First-principles data

pyrochlore La2Hf2O7 in Fd-3m was studied in r²SCAN, where its mean on-site force constant Φii of La equals 187 N/m, its mean on-site force constant Φii of Hf equals 344 N/m and its mean on-site force constant Φii of O equals 178 N/m. hexagonal Ba4OF6 in P63mc was studied in r²SCAN, where its mean on-site force constant Φii of Ba equals 116 N/m, its mean on-site force constant Φii of O equals 138 N/m and its mean on-site force constant Φii of F equals 44 N/m. Within r²SCAN, X2-Er2SiO5 in C2/c is found to have a mean on-site force constant Φii of Er of 255 N/m, a mean on-site force constant Φii of Si of 751 N/m and a mean on-site force constant Φii of O of 272 N/m. Within r²SCAN, tetragonal Cd4OF6 in P42/nmc is found to have a mean on-site force constant Φii of Cd of 154 N/m, a mean on-site force constant Φii of O of 181 N/m and a mean on-site force constant Φii of F of 85 N/m. orthorhombic CaMgSn in Pnma was studied in r²SCAN, where its mean on-site force constant Φii of Ca equals 53 N/m, its mean on-site force constant Φii of Mg equals 63 N/m and its mean on-site force constant Φii of Sn equals 84 N/m. hexagonal LaMg2ZnP3 in P63/mmc was studied in r²SCAN, where its mean on-site force constant Φii of La equals 123 N/m, its mean on-site force constant Φii of Mg equals 86 N/m, its mean on-site force constant Φii of Zn equals 87 N/m and its mean on-site force constant Φii of P equals 127 N/m. tetragonal MgGa2Te4 in I-42m was studied in r2SCAN+rVV10, where its mean on-site force constant Φii of Mg equals 86 N/m, its mean on-site force constant Φii of Ga equals 119 N/m and its mean on-site force constant Φii of Te equals 104 N/m. CuRuTeO6 in C2/c was studied in r²SCAN, where its mean on-site force constant Φii of Cu equals 86 N/m, its mean on-site force constant Φii of Ru equals 481 N/m, its mean on-site force constant Φii of Te equals 548 N/m and its mean on-site force constant Φii of O equals 205 N/m. monoclinic Cs2CaThTe4 in P2/m was studied in r2SCAN+rVV10, where its mean on-site force constant Φii of Cs equals 28 N/m, its mean on-site force constant Φii of Ca equals 59 N/m, its mean on-site force constant Φii of Th equals 131 N/m and its mean on-site force constant Φii of Te equals 67 N/m. Within r²SCAN, Cs2NaMn(CN)6 in P21/c is found to have a mean on-site force constant Φii of Cs of 19 N/m, a mean on-site force constant Φii of Na of 48 N/m, a mean on-site force constant Φii of Mn of 438 N/m, a mean on-site force constant Φii of C of 687 N/m and a mean on-site force constant Φii of N of 613 N/m. Within r²SCAN, orthorhombic Al2GeO5 in Cmcm is found to have a mean on-site force constant Φii of Al of 333 N/m, a mean on-site force constant Φii of Ge of 477 N/m and a mean on-site force constant Φii of O of 302 N/m. SrTiTeO6 in P-31c was studied in r²SCAN, where its mean on-site force constant Φii of Sr equals 94 N/m, its mean on-site force constant Φii of Ti equals 359 N/m, its mean on-site force constant Φii of Te equals 746 N/m and its mean on-site force constant Φii of O equals 230 N/m. CuHg2InS4 in Pmn21 was studied in r²SCAN, where its mean on-site force constant Φii of Cu equals 60 N/m, its mean on-site force constant Φii of Hg equals 65 N/m, its mean on-site force constant Φii of In equals 146 N/m and its mean on-site force constant Φii of S equals 123 N/m. GeNb2O6 in Cc was studied in r²SCAN, where its mean on-site force constant Φii of Ge equals 171 N/m, its mean on-site force constant Φii of Nb equals 487 N/m and its mean on-site force constant Φii of O equals 210 N/m. Within r²SCAN, Li2(BF4)F in I41/amd is found to have a mean on-site force constant Φii of Li of 53 N/m, a mean on-site force constant Φii of B of 611 N/m and a mean on-site force constant Φii of F of 203 N/m. Within r2SCAN+U+rVV10, cubic Rb2NiCl6 in Fm-3m is found to have a mean on-site force constant Φii of Rb of 31 N/m, a mean on-site force constant Φii of Ni of 304 N/m and a mean on-site force constant Φii of Cl of 79 N/m.